First-principles data

gas-phase DEA channel Mo(CO)4(OH2) + e⁻ → Mo(CO)3(OH2)⁻ + CO
functional: r²SCAN-D4//ωB97X-D3(BJ)
remark: not checked against measurements
0 K thermochemical threshold energy: 0.65 eV

layered hexagonal (held flat) ZnO with Mg on 25% of the cation sites, with the dopants confined to every second basal plane, stress-free, Zn36Mg12O48 cell
functional: r²SCAN
remark: not checked against measurements
cell parameter a: 3.446 Å
cell parameter c: 4.364 Å